First-principles data

Within optB88-vdW//r²SCAN+rVV10, the reaction Ru(tmm)(CO)3 → C7H5O3Ru* + H* (by C-H scission; Ru(tmm)(CO)3 = tricarbonyl(trimethylenemethane)ruthenium) at a full inhibitor layer of acetone (bound by acetone → C3H5O* + ½ H2; 4.4 per nm²) on bare Ru(0001) (1.57 nm² cell) (remark: not checked against measurements; no path to this product was searched; the inhibitors move aside, over an unknown barrier) is found to have an adsorbed-product state energy with respect to the isolated reactants of 0.49 eV.
Within HSE06-D3(BJ)//r²SCAN+rVV10, the reaction O-H* + SiH2I2 → O-SiHI2* + H2 at a full inhibitor layer of (dimethylamino)trimethylsilane (bound by SiMe3(NMe2) + H* → SiC3H9* + C2H7N; 2.8 per nm²), less one molecule per cell, on amorphous SiO2 with 4.1 OH per nm² (1.45 nm² cell) (remark: not checked against measurements; one patch of a glass that a learned potential made; the slab has a lower form) is found to have an adsorbed-product state energy with respect to the isolated reactants of -0.82 eV and an overall reaction energy, separated reactants to separated products of -0.75 eV.